Calculated properties

Q: What does DFT-HSE06 give for interstitial H near the interface of non-crystalline SiO2 on β-Ga2O3(-201) (5.2 Å into the β-Ga2O3 from interface 2, bonded to 1 O at charge +1, bonded to 2 Ga at charge -1) (remark: one site in one model; the H stays a proton, with its electrons on the stack's own atoms; this method missed its lab check)?
A: The isotropic 69Ga hyperfine parameter at the most spin-polarized atom in charge state 0 is 2223.4 MHz.

Q: What does r2SCAN+rVV10 give for initially bare HfN(100), after adsorbing 1.2 F per nm² (0.81 nm² cell)?
A: The q_F from Bader charge analysis, averaged over added F with 1 Hf in the first coordination shell is -0.76 e and the average F-Hf distance for added F with 1 bonded Hf neighbors is 1.943 Å.

Q: What does DFT-r2SCAN give for undissociated screw dislocation with interstitial H at its core, in C1 Si1 in F-43m, No. 216 (Burgers vector 1/2⟨110⟩, line along ⟨110⟩, core structure: glide set, reconstructed with a double period, one defect per 12.3 Å of line) (remark: this method missed its lab check in Si)?
A: The defect–dislocation binding energy at EF = EV + 0.28 eV, positive for attraction is 2.15 eV and the defect–dislocation binding energy at EF = EV + 1.72 eV, positive for attraction is 2.02 eV.

Q: What does HSE06 on r2SCAN geometries give for a Ga atom (bonded to 5 O at 1.87 to 2.03 Å) in amorphous Ga-Zn-O with Ga:Zn = 2:1 (defect-free, quenched sample 7) (remark: such values missed their lab check; a learned potential made the glass)?
A: The quadrupole interaction constant C_Q of the ⁷¹Ga nucleus is 28.9 MHz.

Task: estimate the DFT-HSE06 result for the interstitial N2 molecule in InGaZnO4 (amorphous, low density, 5.24 g/cm³) (mean over sites beside voids) (remark: a learned potential made the glass; not checked against measurements; a lower hop is often missed; one hop doesn't show how mobile it is; the sites that gave a value needn't be typical).
Answer: lowest single-hop migration barrier of N2 in charge state 0 1.84 eV

Q: What does r2SCAN+rVV10 give for initially clean rutile GeO2(110) with 0.9 adsorbed HCl molecules per nm² (1.07 nm² cell) (remark: sensitive to the slab's thickness)?
A: The q_H from Bader charge analysis, averaged over added H with 1 O in the first coordination shell is 0.63 e and the average H-O distance for added H with 1 bonded O neighbors is 0.983 Å.

Q: What does ωB97M-V//ωB97X-D3(BJ) give for the gas-phase dissociative ionization e⁻ + LaH(iPr)2 → LaH(iPr) + iPr⁺ + 2 e⁻ (remark: not checked against measurements)?
A: The Eth (thermochemical, 0 K) is 9.82 eV.

Task: estimate the harmonic transition-state theory on r2SCAN+rVV10//rev-vdW-DF2 result for the reaction Mo((CH3)3CN)2(N(CH3)2)2* → Mo((CH3)3CN)(N(CH3)2)2* + (CH3)3CN* on Si-terminated tetragonal MoSi2(112) precovered with 2.4 N(CH3)2 per nm² (1.65 nm² cell) (remark: the same calculation in rev-vdW-DF2 missed its lab check on clean surfaces' barriers; the surface itself rearranges; the layer rearranges into a higher form than its reference, and a lower one may exist; may be too fast, as any rise to the separated fragments isn't counted).
Answer: 200 °C forward rate constant, log10(k/s⁻¹) -11.3, 300 °C forward rate constant, log10(k/s⁻¹) -7.2, 400 °C forward rate constant, log10(k/s⁻¹) -4.3 and decadic logarithm of the reactive sticking coefficient at 300 °C in the absence of blocking by the layer -8.5

Q: What does ωB97M-V with measured sublimation enthalpies give for the reaction 2 WOCl4(g) + 3/2 Si2H6(g) → W(s) + WO2Cl2(g) + 3 SiCl2(g) + 9/2 H2(g) (remark: this method missed its lab check)?
A: The enthalpy of reaction at 298 K is -0.27 eV.

Task: estimate the DFT-r2SCAN result for an In atom (bonded to 5 O; 3.17 Å from the defect) at an O vacancy with one H 2.1 Å away (charge -1; as H on metal; the missing O was bonded to 2 Ga and 1 Zn; the metals nearest to the vacant site are Ga at 1.4 Å, Ga at 1.4 Å, Zn at 2.1 Å, In at 3.1 Å and Zn at 3.1 Å) in amorphous In-Ga-Zn oxide (In:Ga:Zn = 1:1:2) (remark: such values missed their lab check, which had only other elements; a learned potential made the glass; metals trap two of the electrons, and in HSE06 such forms are almost never as stable as charge +1; the sign means little, as η is near 1).
Answer: ¹¹⁵In nuclear quadrupole coupling constant (C_Q) -198 MHz and ηQ 0.93

Q: What does RPBE ΔSCF on r2SCAN+rVV10 geometries give for an O atom (bonded to S) of intact adsorbed SO2 on Ru(0001)-(2×2) with 0.25 ML of O in hcp sites (coverage 0.99 per nm²)?
A: The EB(O 1s) (EF = 0, calibrated to one experimental line) is 530.11 eV.

Q: What does HSE06 on r2SCAN geometries give for an In atom (bonded to 6 O; 3.82 Å from the defect) at an O vacancy (charge 0; the missing O was bonded to 1 In and 2 Ga; nearest metals In at 1.7 Å, Ga at 1.8 Å, Ga at 2.8 Å, Ga at 3.1 Å and In at 3.3 Å) in amorphous In-Ga-O with In:Ga = 1:2 (remark: such values missed their lab check, which had only other elements; a learned potential made the glass; includes a lasting rearrangement of the glass)?
A: The ¹¹⁵In nuclear quadrupole coupling constant (C_Q) is -314 MHz.

Task: estimate the r2SCAN+rVV10 result for a Ti atom (in Cl3Ti; bonded to 3 Cl, and to 3 O of the surface) of the adsorbed product of the step O-H* + TiCl4 → O-TiCl3* + HCl on hydroxylated hexagonal La2O3(0001), with 10.0 OH per nm² (coverage 0.83 per nm²) (remark: one of several forms of this termination; the surface is metastable, as it has a lower form; the product may have lower forms).
Answer: Ti-Cl bond length (min) 2.37 Å, longest Ti-Cl bond distance 2.40 Å, length of the shortest bond from titanium to surface oxygen 1.77 Å, longest Ti–O bond length to the surface 2.08 Å and Δz above the uppermost heavy atom of the adsorbate-free surface 0.7 Å

Q: What does r2SCAN+rVV10 give for the band of the torsion of OH bonded to Si (mixed with the torsion of NH2 bonded to N; 3 modes per cell) at the reacting site after the step O-MoCl4* + N2H4 → O-MoCl3(NHNH2)* + HCl (earlier: MoCl5 binds at O-H and loses Cl as HCl) on Q³ α-cristobalite SiO2(101) surface (4.9 SiOH nm⁻²) (1.6 nm² cell) (remark: not checked against measurements; the product may have lower forms; less sure, as it couples to atoms that were held)?
A: The IR intensity per cell with the field normal to the surface is 33 km/mol.

Task: estimate the DFT-HSE06 result for Mg_Se in free-standing monolayer 2H-WSe2.
Answer: most stable charge state for EF at midgap 0.00 e, highest stable charge state 1 e and stable charge state, min. -1 e

Task: estimate the DFT-r2SCAN result for migration of the P interstitial in Si2 W1 in I4/mmm, No. 139 (on the way P takes a site of Si and pushes that atom out, at the highest saddle for diffusion in three dimensions, P next to 2 Si and 3 W).
Answer: Bader charge on P -1.57 e and QTAIM atomic basin volume of P 15.1 Å³

Q: What does dielectric-dependent r2SCAN hybrid on r2SCAN geometries give for interstitial Ag at the perfect 60° dislocation in Si in Fd-3m, No. 227 (Burgers vector 1/2⟨110⟩, line along ⟨110⟩, glide plane (111), core structure: glide set, with a 5/7 ring and its core atoms paired along the line, one defect per 15.4 Å of line) (remark: the same calculation in r2SCAN missed its lab check)?
A: The Eb to the dislocation (q = +1, Eb > 0 attractive) is 1.43 eV.

Q: What does r2SCAN molecular dynamics give for the recoil ejection of HfF4 from the surface of reconstructed F-terminated amorphous HfO2 (kick along the outward normal to the group HfF4 as a whole with ligands that it shared with its neighbours, which has 2 Hf-O and 3 F-Hf bonds to the surface and whose Hf lies 1.90 Å below the highest atom, 1.19 nm² cell at 0 K, one trajectory after a recoil of 11.81 eV) (remark: may be off, as the trajectory didn't conserve energy well; a learned potential made the glass)?
A: The potential energy gained by the system at time 20.04 fs is 2.23 eV, the potential energy gained by the system at time 38.04 fs is 3.98 eV, the potential energy gained by the system at time 65.04 fs is 6.40 eV, the potential energy gained by the system at time 100.95 fs is 7.71 eV, the potential energy gained by the system at time 150.57 fs is 8.56 eV and the potential energy gained by the system at time 220.09 fs is 8.85 eV.

Task: estimate the r2SCAN on HSE06 geometries result for C on the Al site neighboring Si on the Al site in alpha-Al2O3 in R-3c, No. 167 (charge -1, spin 1/2, about C1 symmetry).
Answer: integrated spin density summed over all Al sites 0.02 electrons, integrated spin density summed over all C sites 0.71 electrons, integrated spin density summed over all O sites 0.27 electrons and integrated spin density summed over all Si sites 0.00 electrons

Q: What does rev-vdW-DF2//r2SCAN+rVV10 give for the reaction Cu* + Cl* + NMe3(g) → Cu vacancy + CuCl(NMe3)(g) at a top Cu atom (originally bonded to 3 Cl) on CuCl(110) facet (1.60 nm² cell) (remark: not checked against measurements; the whole slab distorted, so it may not be the real surface)?
A: The overall reaction energy, normalised to the number of atoms removed is 0.63 eV.

Task: estimate the rev-vdW-DF2 with spin-orbit coupling result for a 4-layer stack of GaSe in AbbA BccB CbbC AccA stacking (sites lettered from the bottom, anions in capitals) (remark: not checked against measurements).
Answer: VBM relative to the vacuum level above (at 0.11 of the way from Γ to K) -5.395 eV, layer 1 contribution to the VBM (layers counted from the bottom) 15 %, layer 2 contribution to the VBM (layers counted from the bottom) 35 %, layer 3 contribution to the VBM (layers counted from the bottom) 35 %, layer 4 contribution to the VBM (layers counted from the bottom) 15 % and E_CBM at Γ w.r.t. the vacuum above the top surface -4.387 eV

Task: estimate the r2SCAN+rVV10 result for one H2O molecule in amorphous Y2Si2O7 (at one cell's lowest site, centred 2.19 Å from the nearest atom of the undisturbed glass, closest contact H to O 1.23 Å) (remark: not checked against measurements; a learned potential made the glass; for the intact gas, which may also react with the glass).
Answer: binding energy of the dissolved species in the host (free gas as zero, negative if bound) -1.42 eV and vibrational zero-point contribution to the solution energy E_sol 0.07 eV

Q: What does DFT-HSE06 give for V_Si near the SiO2/Si(001) interface, model 3 (7.6 Å into the Si from interface 1, at a site bonded to 4 Si, Fermi level at the VBM of Si, against Si) (remark: one site in one model; not checked against measurements)?
A: The formation energy (q = +2) is 4.10 eV, the formation energy (q = +1) is 3.86 eV, the formation energy (q = 0) is 4.00 eV, the formation energy (q = -1) is 4.67 eV and the formation energy (q = -2) is 5.62 eV.

Task: estimate the r2SCAN+rVV10 result for polar orthorhombic ZrO2 (space group 29) with a cation-site Sn fraction of 6.25% ((111) film at -2% biaxial strain, one quasi-random Zr30Sn2O64 cell, uniform polarization reversal through the tetragonal structure).
Answer: volume per cation at the transition state 33.55 Å³ and calculated band gap (at the transition state) 4.44 eV